| Formula | Symmetry | System | Method | VBM depth below vacuum [eV] |
|---|---|---|---|---|
| tetragonal B2S | I4_1/amd, tetragonal | (105)-oriented surface | DFT-r2SCAN | 4.93 |